Simulation summary

Cr1 Si1 Te3 [R-3, rhombohedral], nanosheet, 1L by PBE+D3(BJ) => ionization potential (IP) 4.84 eV
(11-20) Cd1 S1 Se1 Zn1 surface [P3m1, trigonal], 8.2 Å thick layer by PET-OMat-S (machine-learned potential) => surface energy σ 0.16 J/m^2
rhombohedral BiFeO3 [R3c], Ti substituting for Fe, 1 in 6 by r²SCAN (remark: doubtful: the moment doesn't fit the electron count, so bands are partly filled on this k-mesh) => total magnetic moment per cell 4.136 μ_B, maximum spin magnetic moment on a single atom 3.752 μ_B
(100) Ge3 Si1 Ti2 surface [C2, monoclinic], 4.3 Å thick layer by GGA-PBE => N(E) within ~0.2 eV of EF 0.786 states/eV per atom
Ac2 Br1 Cl1 O2 [P4mm, tetragonal], Se dopant on a Cl site (Se_Cl), site fraction 1/4 by GGA-PBEsol => ΔE_sub 3.08 eV
epsilon-HfH2, neutral H monovacancy (V_H), H-rich environment, 48 atoms per supercell by r²SCAN => formation energy 0.62 eV
Ca1 O2 Te1 Ti1 [P3m1, trigonal] by MACE-MPA-0 (machine-learned potential) => atomic volume 16.6 Å³/atom
In6P3SbAs2 [P31m], (10-10) surface, 6.4 Å film by r²SCAN+rVV10 => CBM depth below vacuum 4.25 eV
(10-10) hexagonal ZnSe surface, 10.3 Å thick layer by HSE06@PBE => calculated band-gap energy 2.77 eV; vs experiment: bulk ZnSe (wurtzite, P63mc): band gap = 2.79 eV (0 K)
(110) rutile ZnF2 surface [P42/mnm, tetragonal], 10.2 Å thick layer by TPSS => calculated band-gap energy 3.35 eV; vs experiment: bulk ZnF2 (P42/mnm): band gap = 7.0 eV
(001) Ge1 O4 Sn1 surface [P21/c, monoclinic], 10.2 Å thick layer by GGA-PBE (remark: doubtful: this method may have relaxed the cell to another structure than the given one) => calculated Eg (direct) 0.789 eV
Al1 Mo6 Pt1 [Pm-3, cubic], neutral Mo monovacancy (V_Mo), relative to the pure elements, supercell of 32 atoms by PET-OMAD-S (machine-learned potential) => formation energy 3.14 eV